At the r2SCAN level, Sc2GeAs (R-3m, No. 166) shows an average partial charge on scandium by Bader partitioning of 1.60 e, an average partial charge on germanium by Bader partitioning of -1.53 e and an average partial charge on arsenic by Bader partitioning of -1.68 e. At the r2SCAN level, Ba3Ag4Al4 (I-43m, No. 217) shows an average volume of barium atoms by Bader partitioning of 29.2 Å³, an average volume of silver atoms by Bader partitioning of 33.0 Å³ and an average volume of aluminum atoms by Bader partitioning of 17.0 Å³.